Computed values

crystal, space group, functional, hole effective mass at 27° from the a* axis [m₀], effective hole mass parallel to b [m₀], hole effective mass along [10−1] [m₀]
In2 Se3 Sn1, P2_1/m, r2SCAN+rVV10, 0.29, 0.74, 0.90